Li3PTeSe3 in Cm, monoclinic (+1.5% biaxial strain in the (100) plane, other dimensions held) was studied in DFT-r2SCAN (remark: without LO-TO splitting), where its ω_max(Γ) equals 418 cm⁻¹.
Within MACE-MPA-0 (machine-learned potential), AgCu4Al3 in P3m1 is found to have a formation enthalpy of 0.00 eV/atom.
Sc2HfAlC in P4/mmm, tetragonal was studied in MS1, where its density of states within about 0.2 eV of the Fermi energy equals 0.374 states/eV per atom.
Within DFT-r2SCAN, RbCsMgCl4 in I4mm, tetragonal is found to have a mean electronic dielectric constant ε∞ of 2.532, a static refractive index n(0) averaged over directions of 1.591 and an extraordinary minus ordinary refractive index of -0.015.
ScVO4 (scandium vanadate) in P2/c, monoclinic (-2.4% uniaxial strain along [010]) was studied in DFT-PBEsol, where its strain-induced change in total energy equals 2.496 meV per atom and its uniaxial stress (tension positive) equals -3.428 GPa.
monoclinic nickel tungstate (+1.5% biaxial strain in the (010) plane) was studied in DFT-r2SCAN (remark: not the ground state), where its lowest optical phonon frequency at Γ (imaginary shown as negative) equals 91.79 cm⁻¹.
GdCoGe3 in Fmm2, orthorhombic was studied in HISS, where its net magnetic moment μ equals 1.39 μB/atom.
Ru2CO in R3m, rhombohedral was studied in DFT-r2SCAN (remark: doubtful: the gap is so narrow that the bands may be inverted), where its hole effective mass (harmonic mean over directions) equals 0.787 mₑ.
K2SeI4 in I4/mmm, tetragonal was studied in DFT-HSE06, where its calculated bandgap energy equals 2.17 eV.
HfPtNiCu in Pmmm was studied in DFT-PBEsol, where its density of states within about 0.2 eV of the Fermi energy equals 0.765 states/eV per atom, its mean Fermi speed equals 2.996 10⁵ m/s, its arithmetic mean of the Voigt and Reuss shear moduli equals 58.92 GPa, its Young's modulus (Voigt–Reuss–Hill average) equals 160.8 GPa, its direction-averaged Drude plasma frequency equals 4.264 eV and its direction-averaged ρλ equals 10.87 10⁻¹⁶ Ω m².
BaAsF in Cmcm, orthorhombic was studied in DFT-r2SCAN, where its a-axis lattice constant equals 4.513 Å, its unit-cell edge length b equals 14.75 Å, its cell length c equals 4.331 Å, its density ρ equals 5.329 g/cc, its mean distance to the closest neighbouring atom equals 2.599 Å and its shortest center-to-vertex distance in the F coordination polyhedron equals 2.653 Å.
Within DFT-HSE06, C15 TiCr2 (+1.12% shear strain between [001] and [110]) is found to have a density of states within about 0.2 eV of the Fermi energy of 0.330 states/eV per atom, a strain-induced change in total energy of 0.480 meV per atom and a τ_shear of 1.087 GPa.